Computed values

According to HSE06 on r2SCAN+rVV10 geometries, a T-phase (P42/nmc) HfO2 (100) film with 8 layers of metal ions and vacuum on both sides (indexing cell 3.6 × 3.6 × 5.2 Å, biaxial strain: -3%, adsorbates: none) (remark: not checked against measurements) has an energy of the equally strained parent crystal relative to the unstrained bulk monoclinic (P21/c) phase of 225.7 meV per cation. At the HSE06 on r2SCAN+rVV10 geometries level, an unsupported 6-cation-layer (001) slab cleaved from ferroelectric o-Hf0.5Zr0.5O2 (Pca21) (polar axis c, Hf and Zr in alternate planes, at +3% biaxial strain, with 1 × (OH⁻ added on the positive face and H⁺ added on the negative face) per 28 Å² cell) (remark: not checked against measurements) shows an energy of the equally strained parent crystal relative to the unstrained bulk monoclinic (P21/c) phase of 146.0 meV per cation.